DFT results

Al2PSb in R3m (at 1 GPa) was studied in DFT (LDA), where its volume per atom equals 23.9 Å³/atom.